First-principles data

A nearest-neighbor Ga(Al)–V(O) pair in corundum (alumina) (in its lowest form at each charge) was studied in HSE (remark: not checked against measurements), where its relaxation volume in charge state 0 equals 1.3 Å3, its formation energy sensitivity to equibiaxial tensile strain in the (001) plane for the defect with charge 0, ∂E_form/∂ε equals -25 meV/%, its dE_f/dε for uniaxial stress ∥ [100] (ε > 0 in tension, q = 0, min. over orientations) equals -52 meV/% and its strain derivative of the defect formation energy for uniaxial stress along [100] (tensile strain positive), charge state 0, maximum over defect orientations equals 30 meV/%. A nearest-neighbor Mg(Hf)–Si(Hf) pair in monoclinic hafnium oxide (P21/c) (charge -1, spin 1/2, about C1 symmetry, nucleus: O with 1 O at 2.08 Å and 3 Hf at 2.09 to 2.15 Å, 2.08 Å from the atom with the most spin) was studied in PBEsol on HSE06 geometries (remark: this charge is never the stable one), where its isotropic ¹⁷O HFCC equals -57.2 MHz, its anisotropic ¹⁷O hyperfine coupling constant b (A∥ = a + 2b) equals -67.5 MHz, its ¹⁷O quadrupole coupling constant equals -5.23 MHz and its Voronoi spin population of the atom equals 0.421 electrons. an O vacancy near the interface of nitrided SiO2 on 4H-SiC(11-20) (0.6 Å into the amorphous SiO2 from interface 1, at a site bonded to 2 Si) was studied in HSE (remark: one site in one model; a metastable level; this method missed its lab check; includes rebonding), where its vertical +1 → 0 trap level referenced to the VBM of 4H-SiC equals 1.46 eV, its ionic relaxation energy in charge state 0 after a vertical transition from charge state +1 equals 1.31 eV and its 1D configuration coordinate offset ΔQ, charge states +1/0 equals 3.0 amu^½ Å. A Ga atom (bonded to 4 O; 3.93 Å from the defect) at an O vacancy with one H 2.6 Å away (charge -1; as H on metal; the missing O was bonded to 2 In and 2 Zn; the metals nearest to the vacant site are In at 1.6 Å, In at 2.0 Å, Zn at 2.2 Å, Zn at 2.3 Å and Ga at 3.4 Å) in low-density amorphous InGaZnO4 (5.24 g/cm³) was studied in LAK on r2SCAN geometries (remark: such values missed their lab check; a learned potential made the glass; metals trap two of the electrons, and in HSE06 such forms are almost never as stable as charge +1), where its C_Q(⁷¹Ga) equals 12.5 MHz. Within LAK on r2SCAN geometries, an In atom (bonded to 4 O and 1 H; to 6 O without the defect; 1.93 Å from the defect) at interstitial H (charge -1; as H on metal; nearest metals In at 1.8 Å, In at 1.9 Å, In at 2.9 Å, In at 3.0 Å and Ga at 3.7 Å) in amorphous In-Ga mixed oxide with a molar In-to-Ga ratio of 2:1 (remark: such values missed their lab check, which had only other elements; a learned potential made the glass; usually not the lowest form at this charge) is found to have a ¹¹⁵In quadrupolar coupling constant C_Q of -188 MHz. The band of the symmetric C-H stretch of CH2 bonded to C and N (mixed with the symmetric C-H stretch of CH3 bonded to N; one mode per cell) at the reacting site before the step N-Hf(NH2)(NEtMe)2* + NH3 → N-Hf(NH2)2(NEtMe)* + HNEtMe (earlier: Hf(NEtMe)4 binds at N-H and loses NEtMe as HNEtMe, then NH3 replaces the grafted group's NEtMe with NH2, releasing HNEtMe) on (0001) face of beta-Si3N4 carrying 6.0 NH2 sites and 6.0 NH sites per nm² (1.5 nm² cell) was studied in r2SCAN+rVV10 (remark: not checked against measurements), where its infrared intensity per cell for polarization perpendicular to the surface equals 6.4 km/mol. A Zn atom (bonded to 4 O; 2.72 Å from the defect) at an O vacancy (charge 0; the missing O was bonded to 1 Ga and 2 Zn; nearest metals Zn at 1.6 Å, Zn at 1.6 Å, Ga at 2.4 Å, Zn at 2.7 Å and Zn at 2.8 Å) in amorphous Ga-Zn oxide (Ga:Zn = 1:5) was studied in HSE06 on r2SCAN geometries (remark: such values missed their lab check; a learned potential made the glass), where its zinc-67 quadrupolar coupling C_Q equals -16.7 MHz. the gas-phase protolysis Al(CH3)2I + HI → Al(CH3)I2 + CH4 was studied in ωB97X-D3(BJ), where its entropy of activation at 298 K with respect to the free reactants (singlet channel, 1 bar standard state) equals -147.7 J/(mol K) and its zero-point energy of the singlet transition state relative to the separated reactants equals 2.2 kJ mol⁻¹. Ta-for-S substitution in a freestanding 2H-phase WS2 monolayer was studied in dielectric-dependent range-separated hybrid r2SCAN (remark: a charge is only barely stable), where its highest accessible stable charge state q equals 1 e and its most negative stable charge state equals -1 e. Within r2SCAN+rVV10, the band of the torsion of OH bonded to Si (one mode per cell) at the reacting site before the step Hf-O-H* + TiCl4 → Hf-O-TiCl3* + HCl (earlier: HfCl4 binds at O-H and loses Cl as HCl, then H2O replaces the grafted group's Cl with OH, releasing HCl (three times)) on α-cristobalite SiO2(101) with 4.9 single silanols per nm² (1.6 nm² cell) (remark: such values missed their lab check in r2SCAN+rVV10) is found to have a ν̃_harm of 814 cm⁻¹. Within RPBE//r2SCAN+rVV10, the etch step (*Si)2SiBr2 + Br(g) → (*Si)SiBr3 + *Si• (Br• breaking the Si-Si back bond; once the site has reacted with 1 Br2) on (2×1) Si(100) with Br on every dimer atom, one each (1.18 nm² cell) (remark: r2SCAN+rVV10 missed its lab check on barriers; includes the strain of a crowded layer; its electronic state is in doubt; one ligand starts as a bridge to another atom; semilocal DFT tends to lower or remove radicals' barriers) is found to have a highest overall barrier between any state and a later state on the energy profile of 1.01 eV. Within r²SCAN, an O atom (bonded to 3 In and 1 Zn; 3.34 Å from the defect) at an O vacancy (charge +2; the missing O was bonded to 4 In; nearest metals In at 2.0 Å, In at 2.3 Å, In at 2.5 Å, In at 2.6 Å and In at 3.1 Å) in amorphous phase of In-Ga-Zn-O with 4:1:1 cation stoichiometry (remark: not checked against measurements; a learned potential made the glass; includes a lasting rearrangement of the glass; without the cell's charged background, about 0.2 eV higher per unit of positive charge; with the core hole its sign may differ) is found to have an initial-state O 1s core-level binding energy shift relative to the O average in the defect-free film of 0.29 eV and an initial-state ΔBE(O 1s) vs. the same atom without the defect of 0.16 eV. An O atom (bonded to 2 Ga and 1 Zn; 3.25 Å from the defect) at an O vacancy (charge 0; the missing O was bonded to 2 Ga and 1 Zn; nearest metals Ga at 1.4 Å, Zn at 1.8 Å, Ga at 2.0 Å, Zn at 3.1 Å and Zn at 3.2 Å) in amorphous Ga-Zn oxide (Ga:Zn = 1:1) was studied in HSE06 on r2SCAN geometries (remark: such values missed their lab check; a learned potential made the glass), where its nuclear quadrupole coupling constant C_Q of ¹⁷O equals -3.41 MHz. a single Ir adatom on monolayer h-BN under 1.5% of biaxial tension was studied in transition-state theory on rev-vdW-DF2 (remark: the same calculation in r2SCAN+rVV10 missed its lab check on barriers; functionals disagree on its spin; the prefactor is assumed, and may be tenfold off), where its rate constant k_hop(25 °C) per path, easiest direction equals 600000 s⁻¹, its rate constant k_hop(100 °C) per path, easiest direction equals 1.9e+07 s⁻¹, its rate constant k_hop(250 °C) per path, easiest direction equals 1.1e+09 s⁻¹ and its rate constant k_hop(400 °C) per path, easiest direction equals 1.1e+10 s⁻¹. polar Pca2₁ ZrO2 containing Ga on 6.25% of cation sites together with compensating O-site vacancies on 1.56% of O sites ((001) film at +3% biaxial strain, one quasi-random Zr30Ga2O63 cell, uniform polarization reversal with oxygen crossing the cation planes, through Pbcm) was studied in r2SCAN+rVV10 (remark: the polar phase is strongly distorted), where its V_TS per cation equals 34.01 Å3 and its calculated energy gap (at the transition state) equals 3.4 eV. Within transition-state theory on r2SCAN+rVV10, Pt_1 on Mo(211) (remark: this method missed its lab check on barriers; the slab's magnetism may be an artefact) is found to have a rate constant k_hop(25 °C) per path, easiest direction of 110000 s⁻¹, a rate constant k_hop(100 °C) per path, easiest direction of 2.8e+06 s⁻¹, a rate constant k_hop(250 °C) per path, easiest direction of 1.2e+08 s⁻¹ and a rate constant k_hop(400 °C) per path, easiest direction of 9.5e+08 s⁻¹. An Ir(Nb) center in B-niobium pentoxide (C2/c) was studied in DD-RSH-CAM, where its emission FWHM at 300 K for electron capture in charge state +1 equals 0.66 eV. the reaction CoCp(CO)2* → CoCp(CO)* + CO* on Si-terminated CoSi2(111) precovered with 6.1 I per nm² (1.49 nm² cell) was studied in r2SCAN+rVV10//rev-vdW-DF2 (remark: the same calculation in rev-vdW-DF2 missed its lab check on clean surfaces' barriers; the layer rearranges into a higher form than its reference, and a lower one may exist; the search may have missed a lower arrangement of the layer; it binds differently on the clean surface), where its difference in gas-referenced transition-state energy between the covered and clean surfaces (covered − clean) equals 0.78 eV. the gas-phase dissociation Zr(NHMe)(NMe2)3 → Zr(NHMe)(NMe2)2 + NMe2 was studied in ωB97M-V//ωB97X-D3(BJ) (remark: not checked against measurements), where its energy required to break the bond at T = 0 K equals 3.76 eV. A nearest-neighbor La(Hf)–Y(Hf) pair in HZO (HfZrO4) (Pc) (polar orthorhombic phase, Hf and Zr in alternate (001) planes, charge -1, spin 1/2, about C1 symmetry, nucleus: Y with 8 O at 2.15 to 2.94 Å, part of the defect, 2.22 Å from the atom with the most spin) was studied in DD-PBE0 on HSE06 geometries (remark: this charge is never the stable one; the isotropic part lacks core polarization), where its ⁸⁹Y isotropic hyperfine coupling constant equals 7.40 MHz and its anisotropic ⁸⁹Y hyperfine parameter b (A∥ = a + 2b) equals -0.48 MHz. Within HSE06 on r2SCAN geometries, Li_Ga at an (a+c)-type threading mixed dislocation in gallium nitride (GaN) (P63mc) (Burgers vector 1/3⟨11-23⟩, line along [0001], glide plane (1-100), lowest core structure found, one defect per 10.4 Å of line) (remark: the same calculation in r2SCAN missed its lab check in Si; may not be converged with the cell's size) is found to have a binding energy to the dislocation (positive = attractive) for a mid-gap Fermi level, charge state 0 at the core and -2 in the bulk of 2.94 eV, a binding energy to the dislocation in charge state 0 (positive = attractive) of 4.54 eV and a binding energy to the dislocation in charge state -2 (positive = attractive) of 1.90 eV. hexafluorobutadiene adsorbed on hydroxylated β-Ga2O3(010), with 5.8 terminal OH and 5.8 bridging OH per nm² (coverage 0.73 per nm², intact) was studied in r2SCAN+rVV10 (remark: not checked against measurements), where its adsorption energy, defined as E(adsorbate/surface) − E(surface) − E(free adsorbate) equals -0.68 eV. Within HSE, a phosphorus vacancy near the interface of HfO2 with the In-terminated (001) surface of InP (4.9 Å into the InP from interface 2, the lower cation-terminated (001) face of InP against HfO2, at a site bonded to 4 In) (remark: one site in one model; this method missed its lab check) is found to have a U_eff (q = 0) of -0.33 eV and a U_eff (q = -1) of 0.94 eV. Within r²SCAN, diffusion of Ag along the Σ11 (113)[1-10] symmetric tilt GB in fcc Cu (remark: this method missed its lab check) is found to have a relative stability of substitutional Ag (energy above the lowest-energy Ag state there) of 0.00 eV and a ΔE(Ag_Cu–V_Cu) vs. the lowest-energy Ag configuration there of 0.68 eV.